According to r2SCAN, La3PtGa5O14 (space group P321) has a mean Bader charge (La) of 2.25 e, a mean Bader charge (Pt) of 1.63 e, a mean Bader charge (Ga) of 1.91 e and a mean Bader charge (O) of -1.28 e.

At the r2SCAN level, CoCrSe3 (space group Cmc21) shows a mean Bader charge (Co) of 0.64 e, a mean Bader charge (Cr) of 1.23 e and a mean Bader charge (Se) of -0.62 e.

According to r2SCAN, ScHf5Fe4 (space group P4/mmm) has a mean Bader charge (Sc) of 1.00 e, a mean Bader charge (Hf) of 0.90 e and a mean Bader charge (Fe) of -1.38 e.

According to r2SCAN, La2Ir4AlSn3 (space group P-4m2) has a mean Bader charge (La) of 1.64 e, a mean Bader charge (Ir) of -1.61 e, a mean Bader charge (Al) of 1.73 e and a mean Bader charge (Sn) of 0.47 e.

At the r2SCAN+rVV10 level, TmH2Cl (space group R-3m) shows a mean Bader charge (Tm) of 1.96 e, a mean Bader charge (H) of -0.63 e and a mean Bader charge (Cl) of -0.70 e.

At the r2SCAN+rVV10 level, C18H17Cl2NO5 (space group P1) shows a mean Bader charge (C) of 0.19 e, a mean Bader charge (H) of 0.08 e, a mean Bader charge (O) of -0.90 e, a mean Bader charge (N) of 0.37 e and a mean Bader charge (Cl) of -0.29 e.

At the r2SCAN level, anatase (TiO2) shows a mean Bader charge (Ti) of 2.37 e and a mean Bader charge (O) of -1.19 e.

According to r2SCAN, SrNi5Ge3 (space group Cmcm) has a mean Bader charge (Sr) of 1.39 e, a mean Bader charge (Ni) of -0.18 e and a mean Bader charge (Ge) of -0.16 e.